Simulation summary

r2SCAN+U predicts that tetragonal BaSmCuFeO5 (#99) (remark: 4f levels left out) has a theoretical E_gap of 0.45 eV.

r2SCAN+U gives tetragonal Sr2CrTcO6 (#87) a net magnetic moment μ of 0.10 Bohr magnetons per atom.